First-principles data

Crystal, Space group, Method, Result
Ca3AuSn3Bi2, P-62m, r2SCAN+rVV10, Ca 3d PDOS at EF (states/eV/Ca atom) 0.29; Au 5d PDOS at EF (states/eV/Au atom) 0.12; Sn 5s PDOS at EF (states/eV/Sn atom) 0.11; Sn 5p PDOS at EF (states/eV/Sn atom) 0.49; Bi 6s PDOS at EF (states/eV/Bi atom) 0.040; Bi 6p PDOS at EF (states/eV/Bi atom) 0.43
nickel platinum silicide Ni2PtSi, "I4/mcm, No. 140", DFT-r2SCAN, shear modulus 90.2 GPa; Young's modulus of elasticity 240 GPa; transverse contraction ratio 0.33; mass per unit volume 11.8 g cm⁻³; inverse volume compressibility 231 GPa; universal anisotropy index A^U 0.24
sulvanite-type copper tantalum selenide, -, r2SCAN shifted to the HSE06 gap, refractive index in the long-wavelength limit 2.61; high-frequency dielectric constant ε∞ 6.81; n(589 nm) 2.83; photon energy hν at the 1 per micron onset of direct absorption 3.03 eV; calculated absorption threshold measured from the band-gap energy 0.56 eV; photon energy hν at the 10 per micron onset of direct absorption 3.25 eV
hafnium iron boride HfFeB4, "Cmmm, No. 65", DFT-r2SCAN, formation energy from the elements -0.61 eV/atom
intermetallic V6PtIn, "Pm-3, No. 200", DFT-r2SCAN, vanadium electric field gradient (Vzz) 1.68 ×10²¹ V/m²; η of the EFG at V 0.77; magnitude of CQ(V) 2.11 MHz; highest pure quadrupole resonance frequency of vanadium 0.424 MHz; indium electric field gradient (Vzz) 0.59 ×10²¹ V/m²; η of the EFG at In 0.00
barium copper iron fluoride BaCuFeF7, "Cc, No. 9", r2SCAN+U shifted to the HSE06 gap, photon energy hν at the 1 per micron onset of direct absorption 3.91 eV; calculated absorption threshold measured from the band-gap energy 0.00 eV; photon energy hν at the 10 per micron onset of direct absorption 5.50 eV; α at 589 nm (direct transitions only) 0.00 per μm; ideal solar cell efficiency for a 0.5 μm thick absorber with direct absorption only 0.1 %
YNi2PaO6, P21/c, r2SCAN+U, average QTAIM atomic volume of Y 12.3 Å³; average QTAIM atomic volume of Ni 10.4 Å³; average QTAIM atomic volume of Pa 15.4 Å³; average QTAIM atomic volume of O 13.0 Å³
SrEu2I6, P-31m, r2SCAN+rVV10, magnetic polarization J 0.40 T
Zr6InGa, P4/mmm, DFT-r2SCAN, C_abs/V of a small sphere in water (400–700 nm) 15 μm²/μm³; C_abs/V of a small sphere in water (700–1350 nm) 4.3 μm²/μm³
intermetallic V6CrCo, "Cmmm, No. 65", DFT-r2SCAN, C44 110 GPa; C55 49.4 GPa; C66 26.6 GPa
nickel rhodium silicide Ni3RhSi2, "Pmc21, No. 26", DFT-r2SCAN, rhodium electric field gradient (Vzz) -1.50 ×10²¹ V/m²; η of the EFG at Rh 0.67
LaNi2Cu4, I4/mmm, DFT-r2SCAN, shear modulus 45.3 GPa; Young's modulus of elasticity 122 GPa; transverse contraction ratio 0.34; mass per unit volume 8.61 g cm⁻³; inverse volume compressibility 128 GPa; universal anisotropy index A^U 0.69